DFT results

[r²SCAN] YScRuSi2 [I-4m2, #119]: smallest silicon–silicon separation d_min = 2.35 angstrom, shortest Ru–Si bond length = 2.59 angstrom, shortest Sc–Si bond length = 2.59 angstrom, shortest Y–Si bond length = 3.06 angstrom
[r²SCAN+rVV10] C14H13ClO4 [P-1, #2]: density of states effective mass for electrons = 10 m0, Nc at 300 K = 8.4e+20 per cm³, gap to the next-higher conduction band = 0.09 eV, hole eff. mass = 9.7 m0, hole DOS effective mass = 6.2 m0, VB effective density of states at 300 K = 3.8e+20 per cm³